DFT results

When Na6Mg2(CO3)4(SO4) (Fd-3) is calculated with HSE, the calculated lowest direct bandgap is 6.58 eV.